We ran MACE-MPA-0 (machine-learned potential) on Mo2Sb3 (molybdenum antimonide) [R-3c] and found that its single-crystal elastic constant C44 is 85.11 GPa and its polycrystalline Poisson's ratio ν (Hill average) is 0.366. When Cu2HgGeS2Te2 [C2] is calculated with HSE12, the calculated minimum direct band gap is 0.946 eV. When LiNO3 (lithium nitrate) [R-3c] (+1.5% uniaxial strain along [1-100], other dimensions held) is calculated with SevenNet-0+D3(BJ) (machine-learned potential), the E_strained − E_unstrained is 0.694 meV per atom and the uniaxial stress σ (positive in tension) is 1.503 GPa. We ran PET-MAD-S 1.6 (machine-learned potential) on the La-Zr compound LaZr [Pm-3m] and found that its enthalpy of formation is 0.26 eV atom⁻¹.